At the DFT-r2SCAN level, Co16Ru47Cu [Cm] shows a density of 11.71 g/cm³, an E_compound − E_competing phases of 137 meV per atom, a cohesive energy (E_coh) of 5.73 eV per atom and a Fermi-level density of states of 0.95 per eV per atom.
According to r²SCAN+rVV10, HfTi2O [Cmmm] has a density of 8.38 g/cm³, an E_compound − E_competing phases of -47 meV per atom, a cohesive energy (E_coh) of 6.43 eV per atom and a Fermi-level density of states of 0.47 per eV per atom.
According to DFT-r2SCAN, orthorhombic Cu2GaAlSe4 [P222_1] has a density of 5.16 g/cm³, an E_compound − E_competing phases of 1 meV per atom and a cohesive energy (E_coh) of 3.70 eV per atom.
At the DFT-r2SCAN level, hexagonal Ta4H3Se2S6 [P-6m2] shows a density of 6.85 g/cm³, an E_compound − E_competing phases of 1 meV per atom and a cohesive energy (E_coh) of 5.10 eV per atom.
At the r²SCAN+rVV10 level, monoclinic Ba2ZnTeO6 [C2/m] shows a density of 6.71 g/cm³, an E_compound − E_competing phases of 8 meV per atom and a cohesive energy (E_coh) of 4.86 eV per atom.
According to DFT-r2SCAN, Ba2CoO4 [Pnma] has a density of 5.62 g/cm³ and a cohesive energy (E_coh) of 5.17 eV per atom.
According to DFT-r2SCAN, monoclinic Ca3WO6 (tricalcium tungstate) [P2_1/c] has a density of 5.18 g/cm³, an E_compound − E_competing phases of 8 meV per atom and a cohesive energy (E_coh) of 6.19 eV per atom.
According to DFT-r2SCAN, rhombohedral Ba4HfO6 [R-3c] has a density of 6.80 g/cm³, an E_compound − E_competing phases of 58 meV per atom and a cohesive energy (E_coh) of 5.99 eV per atom.
According to DFT-r2SCAN, tetragonal Sc2CdGe2 [P4/mbm] has a density of 5.96 g/cm³, an E_compound − E_competing phases of 32 meV per atom, a cohesive energy (E_coh) of 4.06 eV per atom and a Fermi-level density of states of 0.33 per eV per atom.
At the DFT-r2SCAN level, tetragonal NbNi12Sn3 [P4/mmm] shows a density of 9.64 g/cm³, an E_compound − E_competing phases of -1 meV per atom, a cohesive energy (E_coh) of 4.68 eV per atom and a Fermi-level density of states of 0.23 per eV per atom.
According to r²SCAN+rVV10, orthorhombic CaMgTl [Pnma] has a density of 5.51 g/cm³, an E_compound − E_competing phases of 12 meV per atom, a cohesive energy (E_coh) of 2.50 eV per atom and a Fermi-level density of states of 0.62 per eV per atom.
At the DFT-r2SCAN level, orthorhombic La3Pd2Al9 [Immm] shows a density of 5.07 g/cm³, an E_compound − E_competing phases of 45 meV per atom, a cohesive energy (E_coh) of 4.37 eV per atom and a Fermi-level density of states of 0.33 per eV per atom.
In the lab, Na (Im-3m) shows a density of 0.97 g/cm³ (β, bcc, 293 K) and a cohesive energy of 26 kcal/mol (298 K). According to DFT-r2SCAN, body-centered cubic elemental sodium has a density of 1.01 g/cm³, an E_compound − E_competing phases of -1 meV per atom, a cohesive energy (E_coh) of 1.08 eV per atom and a Fermi-level density of states of 0.45 per eV per atom.
According to DFT-r2SCAN, cubic Fe9Co7 [Pm-3m] has a density of 8.35 g/cm³, an E_compound − E_competing phases of -5 meV per atom, a cohesive energy (E_coh) of 4.89 eV per atom and a Fermi-level density of states of 0.21 per eV per atom.
According to r²SCAN+rVV10, hexagonal La3HfSb5 [P6_3/mcm] has a density of 7.85 g/cm³, an E_compound − E_competing phases of -37 meV per atom, a cohesive energy (E_coh) of 4.92 eV per atom and a Fermi-level density of states of 0.31 per eV per atom.
At the DFT-r2SCAN level, orthorhombic Ba3Ag4Sn4 [Immm] shows a density of 6.62 g/cm³, an E_compound − E_competing phases of 22 meV per atom, a cohesive energy (E_coh) of 3.28 eV per atom and a Fermi-level density of states of 0.47 per eV per atom.
According to r²SCAN+rVV10, orthorhombic Sb(BF4)F4 [Cmcm] has a density of 3.69 g/cm³, an E_compound − E_competing phases of 37 meV per atom and a cohesive energy (E_coh) of 4.25 eV per atom.
At the DFT-PBEsol level, Mo3Si4 [I4/mmm] shows a density of 7.00 g/cm³, an E_compound − E_competing phases of 26 meV per atom and a Fermi-level density of states of 0.24 per eV per atom.
According to DFT-r2SCAN, orthorhombic LaMg2Pd [Cmcm] has a density of 5.15 g/cm³, an E_compound − E_competing phases of -29 meV per atom, a cohesive energy (E_coh) of 3.41 eV per atom and a Fermi-level density of states of 0.52 per eV per atom.
When KBO2 (R-3c) is measured, the density is 2.3 g/cm³ (298 K). According to DFT-r2SCAN, rhombohedral KBO2 (potassium metaborate) [R-3c] has a density of 2.40 g/cm³, an E_compound − E_competing phases of -49 meV per atom and a cohesive energy (E_coh) of 5.65 eV per atom.
At the DFT-r2SCAN level, Pr2Mn3Cu9As7 [P-6] shows a density of 7.58 g/cm³, an E_compound − E_competing phases of 26 meV per atom and a Fermi-level density of states of 0.08 per eV per atom.
At the DFT-r2SCAN level, cubic HfZrRu2 [Fm-3m] shows a density of 11.49 g/cm³, an E_compound − E_competing phases of 2 meV per atom, a cohesive energy (E_coh) of 6.97 eV per atom and a Fermi-level density of states of 0.19 per eV per atom.
At the DFT-r2SCAN level, hexagonal HfRuGa [P-62m] shows a density of 12.02 g/cm³, an E_compound − E_competing phases of -26 meV per atom, a cohesive energy (E_coh) of 5.86 eV per atom and a Fermi-level density of states of 0.27 per eV per atom.
According to r²SCAN+rVV10, rhombohedral AuInBi [R-3m] has a density of 11.15 g/cm³, an E_compound − E_competing phases of 38 meV per atom, a cohesive energy (E_coh) of 3.14 eV per atom and a Fermi-level density of states of 0.34 per eV per atom.
At the r²SCAN+rVV10 level, monoclinic BaPd2Bi2 [P2_1/m] shows a density of 9.80 g/cm³, an E_compound − E_competing phases of -56 meV per atom, a cohesive energy (E_coh) of 3.95 eV per atom and a Fermi-level density of states of 0.48 per eV per atom.
Experiment gives Pt3In (Pm-3m) a density of 18.33 g/cm³ (yixunite). According to r²SCAN+rVV10, Cu3Au-type Pt3In has a density of 18.19 g/cm³, an E_compound − E_competing phases of -40 meV per atom, a cohesive energy (E_coh) of 5.69 eV per atom and a Fermi-level density of states of 0.76 per eV per atom.
According to DFT-r2SCAN, tetragonal ZrNi2Al5 [I4/mmm] has a density of 4.93 g/cm³, an E_compound − E_competing phases of 3 meV per atom, a cohesive energy (E_coh) of 4.74 eV per atom and a Fermi-level density of states of 0.29 per eV per atom.
According to r²SCAN+rVV10, orthorhombic PrAgAsP [Pnma] has a density of 6.99 g/cm³, an E_compound − E_competing phases of 2 meV per atom and a Fermi-level density of states of 0.10 per eV per atom.
Experimentally, NiAs2 (Pnnm) has a density of 7.088 g/cm³ (marcasite, 298 K). At the DFT-r2SCAN level, marcasite-type nickel diarsenide shows a density of 7.10 g/cm³, an E_compound − E_competing phases of -55 meV per atom, a cohesive energy (E_coh) of 3.74 eV per atom and a Fermi-level density of states of 0.39 per eV per atom.
According to DFT-r2SCAN, cubic Mg4Al6O12S [I-43m] has a density of 2.58 g/cm³, an E_compound − E_competing phases of 45 meV per atom and a cohesive energy (E_coh) of 5.92 eV per atom.
According to DFT-r2SCAN, hexagonal Zr6CoBi2 [P-62m] has a density of 8.57 g/cm³, an E_compound − E_competing phases of -42 meV per atom, a cohesive energy (E_coh) of 5.22 eV per atom and a Fermi-level density of states of 0.66 per eV per atom.
According to DFT-r2SCAN, tetragonal Nb5Si2As [I4/mcm] has a density of 7.62 g/cm³, an E_compound − E_competing phases of 3 meV per atom, a cohesive energy (E_coh) of 6.26 eV per atom and a Fermi-level density of states of 0.50 per eV per atom.